Computed values

TaSb₃O₈ (space group Pc, #7)
functional: r2SCAN
maximum longitudinal piezoelectric coefficient e33*: 1.31 C/m²
largest longitudinal piezoelectric modulus d: 9.3 pC/N
largest shear piezoelectric strain coefficient: 13.3 pC/N
unsigned hydrostatic piezo coefficient dh: 12.3 pC/N
piezoelectric voltage constant g33 maximized over crystal orientation: 34.7 mV m/N
maximum thickness-mode electromechanical coupling coefficient k_t²: 3.7 %

Nb2MoO8 (space group P1)
functional: r2SCAN
maximum longitudinal piezoelectric coefficient e33*: 1.11 C/m²
largest longitudinal piezoelectric modulus d: 6.6 pC/N
largest shear piezoelectric strain coefficient: 12.1 pC/N
unsigned hydrostatic piezo coefficient dh: 3.6 pC/N
piezoelectric voltage constant g33 maximized over crystal orientation: 63.6 mV m/N
maximum thickness-mode electromechanical coupling coefficient k_t²: 5.5 %

HgBeS₂ (space group I4̄2d, #122)
functional: r2SCAN
maximum longitudinal piezoelectric coefficient e33*: 0.31 C/m²
largest longitudinal piezoelectric modulus d: 3.5 pC/N
largest shear piezoelectric strain coefficient: 8.1 pC/N
unsigned hydrostatic piezo coefficient dh: 0.0 pC/N
piezoelectric voltage constant g33 maximized over crystal orientation: 26.3 mV m/N
maximum thickness-mode electromechanical coupling coefficient k_t²: 0.5 %

Ni₂VO₃(PO₄) (space group Cm, #8)
functional: r2SCAN+U and HSE06
maximum longitudinal piezoelectric coefficient e33*: 1.42 C/m²
largest longitudinal piezoelectric modulus d: 8.7 pC/N
largest shear piezoelectric strain coefficient: 12.1 pC/N
unsigned hydrostatic piezo coefficient dh: 3.2 pC/N
piezoelectric voltage constant g33 maximized over crystal orientation: 65.3 mV m/N
maximum thickness-mode electromechanical coupling coefficient k_t²: 6.9 %

CuAlTeSe (space group I2₁2₁2₁, #24)
functional: r2SCAN
maximum longitudinal piezoelectric coefficient e33*: 0.01 C/m²
largest longitudinal piezoelectric modulus d: 0.1 pC/N
largest shear piezoelectric strain coefficient: 0.6 pC/N
unsigned hydrostatic piezo coefficient dh: 0.0 pC/N
piezoelectric voltage constant g33 maximized over crystal orientation: 1.4 mV m/N
maximum thickness-mode electromechanical coupling coefficient k_t²: 0.0 %

Cu₂SiSe₂S (space group Cmc2₁, #36)
functional: r2SCAN
maximum longitudinal piezoelectric coefficient e33*: 0.31 C/m²
largest longitudinal piezoelectric modulus d: 2.0 pC/N
largest shear piezoelectric strain coefficient: 3.5 pC/N
unsigned hydrostatic piezo coefficient dh: 2.0 pC/N
piezoelectric voltage constant g33 maximized over crystal orientation: 18.5 mV m/N
maximum thickness-mode electromechanical coupling coefficient k_t²: 0.6 %

CoTi₃Sn₂(PO₄)₆ (space group P1, #1)
functional: r2SCAN+U and HSE06
maximum longitudinal piezoelectric coefficient e33*: 0.69 C/m²
largest longitudinal piezoelectric modulus d: 5.0 pC/N
largest shear piezoelectric strain coefficient: 5.9 pC/N
unsigned hydrostatic piezo coefficient dh: 8.6 pC/N
piezoelectric voltage constant g33 maximized over crystal orientation: 44.1 mV m/N
maximum thickness-mode electromechanical coupling coefficient k_t²: 3.4 %

lizardite-1T (Mg₃Si₂O₅(OH)₄)
functional: r2SCAN+rVV10 and r2SCAN
maximum longitudinal piezoelectric coefficient e33*: 0.53 C/m²
largest longitudinal piezoelectric modulus d: 5.7 pC/N
largest shear piezoelectric strain coefficient: 4.9 pC/N
unsigned hydrostatic piezo coefficient dh: 6.4 pC/N
piezoelectric voltage constant g33 maximized over crystal orientation: 146 mV m/N
maximum thickness-mode electromechanical coupling coefficient k_t²: 8.0 %

Ca₃GeSe₄ (space group Pmm2, #25)
functional: r2SCAN+rVV10 and r2SCAN
maximum longitudinal piezoelectric coefficient e33*: 1.23 C/m²
largest longitudinal piezoelectric modulus d: 12.6 pC/N
largest shear piezoelectric strain coefficient: 32.7 pC/N
unsigned hydrostatic piezo coefficient dh: 3.9 pC/N
piezoelectric voltage constant g33 maximized over crystal orientation: 46.8 mV m/N
maximum thickness-mode electromechanical coupling coefficient k_t²: 4.0 %

CuAl2CrTi2S8 (space group Cm)
functional: r2SCAN+U and HSE06
maximum longitudinal piezoelectric coefficient e33*: 0.23 C/m²
largest longitudinal piezoelectric modulus d: 2.6 pC/N
largest shear piezoelectric strain coefficient: 5.5 pC/N
unsigned hydrostatic piezo coefficient dh: 0.8 pC/N
piezoelectric voltage constant g33 maximized over crystal orientation: 26.1 mV m/N
maximum thickness-mode electromechanical coupling coefficient k_t²: 0.4 %

SnGeSe2 (space group Pmc21)
functional: r2SCAN+rVV10 and r2SCAN
maximum longitudinal piezoelectric coefficient e33*: 0.85 C/m²
largest longitudinal piezoelectric modulus d: 14.3 pC/N
largest shear piezoelectric strain coefficient: 9.7 pC/N
unsigned hydrostatic piezo coefficient dh: 19.1 pC/N
piezoelectric voltage constant g33 maximized over crystal orientation: 52.4 mV m/N
maximum thickness-mode electromechanical coupling coefficient k_t²: 4.8 %

YSiF₇ (space group P2₁, #4)
functional: r2SCAN
maximum longitudinal piezoelectric coefficient e33*: 0.61 C/m²
largest longitudinal piezoelectric modulus d: 9.0 pC/N
largest shear piezoelectric strain coefficient: 8.8 pC/N
unsigned hydrostatic piezo coefficient dh: 6.8 pC/N
piezoelectric voltage constant g33 maximized over crystal orientation: 142 mV m/N
maximum thickness-mode electromechanical coupling coefficient k_t²: 6.5 %

CaGaO(BO3) (space group Ccc2)
functional: r2SCAN
maximum longitudinal piezoelectric coefficient e33*: 0.27 C/m²
largest longitudinal piezoelectric modulus d: 4.4 pC/N
largest shear piezoelectric strain coefficient: 7.9 pC/N
unsigned hydrostatic piezo coefficient dh: 3.2 pC/N
piezoelectric voltage constant g33 maximized over crystal orientation: 75.8 mV m/N
maximum thickness-mode electromechanical coupling coefficient k_t²: 1.1 %

KSrAsO₄·8H₂O (space group I4₁md, #109)
functional: r2SCAN
maximum longitudinal piezoelectric coefficient e33*: 0.05 C/m²
largest longitudinal piezoelectric modulus d: 0.8 pC/N
largest shear piezoelectric strain coefficient: 0.4 pC/N
unsigned hydrostatic piezo coefficient dh: 1.3 pC/N
piezoelectric voltage constant g33 maximized over crystal orientation: 17.1 mV m/N
maximum thickness-mode electromechanical coupling coefficient k_t²: 0.1 %

Sr₂GeSe₄ (space group P2₁, #4)
functional: r2SCAN+rVV10 and r2SCAN
maximum longitudinal piezoelectric coefficient e33*: 0.77 C/m²
largest longitudinal piezoelectric modulus d: 18.0 pC/N
largest shear piezoelectric strain coefficient: 17.3 pC/N
unsigned hydrostatic piezo coefficient dh: 10.3 pC/N
piezoelectric voltage constant g33 maximized over crystal orientation: 141 mV m/N
maximum thickness-mode electromechanical coupling coefficient k_t²: 9.3 %

ZnBeSe₂ (space group I4̄2d, #122)
functional: r2SCAN
maximum longitudinal piezoelectric coefficient e33*: 0.11 C/m²
largest longitudinal piezoelectric modulus d: 1.0 pC/N
largest shear piezoelectric strain coefficient: 2.1 pC/N
unsigned hydrostatic piezo coefficient dh: 0.0 pC/N
piezoelectric voltage constant g33 maximized over crystal orientation: 12.7 mV m/N
maximum thickness-mode electromechanical coupling coefficient k_t²: 0.1 %